First-principles data

* cubic intermetallic TmNi4In in F-43m: DFT-PBE (remark: 4f moments left out) net spin moment 0.00 μB per atom
* monoclinic magnesium manganese tungsten bromide (MgMnWBr7) in P2/c, element: W: PBEsol+U+V average U value from linear response theory 2.91 eV, mean extended Hubbard parameter V for metal–ligand pairs (linear response) 0.06 eV, PBEsol+U+V d-orbital weight at the VBM 59 %
* rhombohedral lutetium telluride (Lu2Te3) in R-3m: HSE06+D3 net spin moment 0.00 μB per atom
* Fe2GeSe4 in P-42m: DFT-r2SCAN cell volume per atom 23.9 Å³/atom
* rhombohedral terbium bismuth oxide (Tb3BiO6) in R3: DFT-r2SCAN (remark: 4f moments left out) net spin moment 0.00 μB per atom
* orthorhombic Ti5GeSi2 in Cmcm: DFT-PBE crystal density 4.85 g/cm3, formation energy with respect to competing phases -1 meV/atom, E_coh 5.66 eV per atom, DOS(E_F) 0.57 per eV per atom
* orthorhombic yttrium zirconium silicide (YZr3Si4) in Pmma, compare: mixture: RPBE V_0 (RPBE) 18.94 Å³/atom, RPBE formation energy -0.861 eV per atom
* ZrI3 in Pmmn: r2SCAN+rVV10 crystal density 5.11 g/cm3, E_coh 3.70 eV per atom; vs lab value: ZrI3 (phase not stated): density 5.18 g/cm³
* Pb2(SO4)F2 in C2/c: DFT-r2SCAN crystal density 6.98 g/cm3, formation energy with respect to competing phases -5 meV/atom, E_coh 4.33 eV per atom; vs lab value: density 6.96 g/cm³ (grandreefite, single crystal, calculated from X-ray cell)
* hexagonal cesium calcium antimonide (CsCaSb) in P63/mmc: DFT-PBE ΔE_f -0.62 eV per atom
* Ta4TeBr in P4mm: r2SCAN+rVV10 largest atomic magnetic moment 0.36 Bohr magnetons, μ_0M_s 0.00 T, abs((N_↑ − N_↓)/(N_↑ + N_↓)) at E_F 0.0 %, energetic preference for ferromagnetism over the lowest-lying alternative ordering -9 meV per magnetic atom
* monoclinic cesium vanadium telluride (CsVTe2) in C2/m: r2SCAN+rVV10 crystal density 4.77 g/cm3, E_coh 3.49 eV per atom
* rhombohedral intermetallic Co3Ni3Pt2 in R-3m: DFT-r2SCAN largest atomic magnetic moment 2.08 Bohr magnetons, μ_0M_s 1.10 T, abs((N_↑ − N_↓)/(N_↑ + N_↓)) at E_F 64 %, energetic preference for ferromagnetism over the lowest-lying alternative ordering 105.5 meV per magnetic atom
* frankdicksonite (BaF2): HSE06's gap, shifted by Allen-Heine-Cardona theory (PBEsol) and a learned potential's expansion (of a structure that only it relaxed) theoretical bandgap energy E_g at room temperature 7.69 eV; vs lab value: band gap 10.5 eV
* Ag3Ni2F7 in I4/mmm: r2SCAN+U crystal density 6.14 g/cm3, formation energy with respect to competing phases 30 meV/atom
* monoclinic rubidium lithium oxide (RbLi3O2) in C2/m: DFT-r2SCAN ΔE_f -1.70 eV per atom